Compound  Space group  Case  Theory  Remark  Isotropic ⁶⁷Zn hyperfine coupling a [MHz]  Axial ⁶⁷Zn hyperfine coupling b (A∥ = a + 2b) [MHz]
InGaZnO4  P2/m  vacancy of In next to interstitial H, Ga and Zn ordered in rows, charge -1, spin 1/2, on the In site with 6 O at a mean 2.19 Å, about Cs symmetry, nucleus: Zn with 5 O at 1.97 to 2.20 Å, 2.02 Å from the atom with the most spin  r2SCAN on HSE06 geometries  the isotropic part lacks core polarization  -27.0  4.22
wurtzite ZnO  P63mc  complex formed by H at an interstitial site and a vacancy on the Zn sublattice, charge +1, spin 1, about Cs symmetry, nucleus: Zn with 4 O at 1.94 to 2.02 Å, 2.02 Å from the atom with the most spin, mean of 2 alike  PBEsol on HSE06 geometries  the isotropic part lacks core polarization  -6.94  0.95